First-principles data

We ran rev-vdW-DF2 on O1-nickel dioxide and found that its heat of formation is -0.9 eV per atom.

When Sr$_2$Li$_2$AlSn [P6$_3$mc, hexagonal] is calculated with PBEsol, the heat of formation is -0.3 eV per atom.

When K$_2$H$_4$PN [Pm, monoclinic] is calculated with PBE, the heat of formation is -0.3 eV per atom.

When ordered Ge$_{1.5}$Si$_{1.5}$N$_4$ [C2, monoclinic] is calculated with LDA, the heat of formation is -1.0 eV per atom.